{"formula": "GeS (germanium(II) sulfide)", "sg": "P2₁/m, #11", "case": "at a temperature of 300 K", "xc": "r2SCAN+rVV10", "wavenumber below which modes carry 50% of the heat in a polycrystal with 100 nm grains [1/cm]": 62, "wavenumber below which modes carry 90% of the heat in a polycrystal with 100 nm grains [1/cm]": 199}
{"formula": "PaS₂I", "sg": "Pmmn, #59", "case": "at a temperature of 600 K", "xc": "r2SCAN+rVV10", "wavenumber below which modes carry 50% of the heat in a polycrystal with 100 nm grains [1/cm]": 50, "wavenumber below which modes carry 90% of the heat in a polycrystal with 100 nm grains [1/cm]": 214}
{"formula": "AgB₄O₆F", "sg": "C2, #5", "xc": "r2SCAN meta-GGA", "electronic dielectric constant": 2.51, "ionic part of the relative permittivity": 2.60, "refractive index": 1.58, "linear birefringence": 0.161, "normal-incidence reflectivity from ε_∞": 0.051, "electronic polarizability α_e [Å³ per formula unit]": 11.1}
{"formula": "HgP2", "sg": "R3m", "xc": "r2SCAN and r2SCAN+rVV10", "remark": "signs depend on the cell's orientation", "linear EO (Pockels) coefficient r22 [pm/V]": 3.46, "linear EO (Pockels) coefficient r51 [pm/V]": -3.02, "linear EO (Pockels) coefficient r33 [pm/V]": 2.23, "linear EO (Pockels) coefficient r13 [pm/V]": -1.75}
{"formula": "MgTiRhAl", "sg": "F4̄3m, #216", "case": "valence-band holes", "xc": "r2SCAN + SOC", "remark": "The undoped crystal's own electrons and holes change the coefficient by 10 μV/K or more up to 10¹⁸ per cm³ at 600 K and up to 10¹⁹ at 900 K, and the second set's often at heavier doping and lower temperature too. Those values hang on the gap, and on giving electrons and holes the same relaxation time. HSE06 gives these bands a gap of 1.11 eV", "peak relaxation-time-normalized power factor at 300 K [×10¹⁰ W/(m K² s)]": 69, "peak relaxation-time-normalized power factor at 600 K [×10¹⁰ W/(m K² s)]": 120, "peak relaxation-time-normalized power factor at 900 K [×10¹⁰ W/(m K² s)]": 140}
{"formula": "NiSbAsO₆", "sg": "P3̄1c, #163", "case": "at a temperature of 600 K", "xc": "r2SCAN+U", "lattice thermal conductivity κ_L [W m-1 K-1]": 6.0, "isotopically pure lattice thermal conductivity [W m-1 K-1]": 6.0, "lattice thermal conductivity κ_L for 100 nm grains [W m-1 K-1]": 4.5, "lattice thermal diffusivity (D_lat) [mm²/s]": 1.7, "C_V [MJ/(m³ K)]": 3.55, "anharmonic phonon linewidth as a percentage of phonon frequency (weighted by heat capacity)": 2.4}
{"formula": "CdSiN2", "sg": "Pna21", "xc": "r2SCAN meta-GGA", "vibrational contribution to the free energy at 50 K [meV atom⁻¹]": 86, "vibrational contribution to the free energy at 100 K [meV atom⁻¹]": 85, "vibrational contribution to the free energy at 200 K [meV atom⁻¹]": 77, "vibrational contribution to the free energy at 298 K [meV atom⁻¹]": 63, "vibrational contribution to the free energy at 600 K [meV atom⁻¹]": -12, "vibrational contribution to the free energy at 1000 K [meV atom⁻¹]": -163}
{"formula": "BiSe2", "sg": "C2/m", "xc": "r2SCAN+rVV10", "√⟨u_a²⟩ of Bi at 298 K [Å]": 0.134, "rms displacement of Bi along the b axis at 298 K [Å]": 0.127, "rms thermal displacement of Bi atoms parallel to c at 298 K [Å]": 0.135, "√⟨u_a²⟩ of Se at 298 K [Å]": 0.137, "rms displacement of Se along the b axis at 298 K [Å]": 0.125, "rms thermal displacement of Se atoms parallel to c at 298 K [Å]": 0.116}
{"formula": "Li₄TaNb₃O₁₂", "sg": "R3, #146", "xc": "r2SCAN meta-GGA", "remark": "signs depend on the cell's orientation", "piezoelectric tensor component e11 [C m⁻²]": 0.02, "piezoelectric tensor component e14 [C m⁻²]": 0.03, "piezoelectric tensor component e15 [C m⁻²]": 3.71, "piezoelectric tensor component e22 [C m⁻²]": -2.51, "piezoelectric tensor component e31 [C m⁻²]": 0.37, "piezoelectric tensor component e33 [C m⁻²]": 1.78}
{"formula": "MgSO4·H2O", "sg": "C2/c", "xc": "r2SCAN meta-GGA", "electronic dielectric constant": 2.38, "ionic part of the relative permittivity": 3.42, "refractive index": 1.54, "linear birefringence": 0.074, "normal-incidence reflectivity from ε_∞": 0.046, "electronic polarizability α_e [Å³ per formula unit]": 6.70, "experimental value": "refractive index = 1.523 (monoclinic, single value listed), size of the birefringence = 0.064 (kieserite, single crystal, n_gamma - n_alpha, no detectable change up to about 40 deg below decomposition)"}
{"formula": "Pr₃Mn₂Sb₃O₁₄", "sg": "R3̄m, #166", "xc": "r2SCAN+U and HSE06", "remark": "has imaginary modes", "electronic dielectric constant": 3.96, "refractive index": 1.99, "linear birefringence": 0.004, "normal-incidence reflectivity from ε_∞": 0.110, "electronic polarizability α_e [Å³ per formula unit]": 34.5, "highest longitudinal-optic (LO) polar mode frequency [1/cm]": 729}
{"formula": "Pr₂SiO₄(CN₂)", "sg": "P1̄, #2", "case": "at a temperature of 300 K", "xc": "r2SCAN meta-GGA", "median free path of the heat carriers [nm]": 16, "median group velocity of heat-carrying phonons [km s⁻¹]": 2.8, "τ_median of heat-conducting phonons [ps]": 5.3}
{"formula": "Cu₂ZnGeTe₄", "sg": "I4̄, #82", "xc": "r2SCAN+rVV10", "vibrational contribution to the free energy at 50 K [meV atom⁻¹]": 23, "vibrational contribution to the free energy at 100 K [meV atom⁻¹]": 17, "vibrational contribution to the free energy at 200 K [meV atom⁻¹]": -8, "vibrational contribution to the free energy at 298 K [meV atom⁻¹]": -44, "vibrational contribution to the free energy at 600 K [meV atom⁻¹]": -199, "vibrational contribution to the free energy at 1000 K [meV atom⁻¹]": -465}
{"formula": "ZnGeTeO₆", "sg": "P312, #149", "xc": "r2SCAN meta-GGA", "remark": "signs depend on the cell's orientation", "piezoelectric tensor component e14 [C m⁻²]": -0.07, "piezoelectric tensor component e22 [C m⁻²]": 0.01}
{"formula": "LaTiGe₃", "sg": "P6₃/mmc, #194", "case": "n-type carriers", "xc": "r2SCAN + SOC", "remark": "The undoped crystal's own electrons and holes change the coefficient by 10 μV/K or more up to 10²¹ per cm³ at 300 K, up to 10²¹ at 600 K and up to 10²¹ at 900 K, and the second set's often at heavier doping and lower temperature too. Those values hang on the overlap, and on giving electrons and holes the same relaxation time. HSE06 gives these bands no gap", "thermopower S with 1e+18 carriers/cm³ at 900 K [μV/K]": -14, "thermopower S with 1e+19 carriers/cm³ at 900 K [μV/K]": -14, "thermopower S with 1e+20 carriers/cm³ at 900 K [μV/K]": -14, "thermopower S with 1e+21 carriers/cm³ at 900 K [μV/K]": -18}
{"formula": "Na₃NpO₄", "sg": "Fmmm, #69", "xc": "r2SCAN meta-GGA", "closest Np–O contact distance [Å]": 1.97, "closest Na–O contact distance [Å]": 2.37}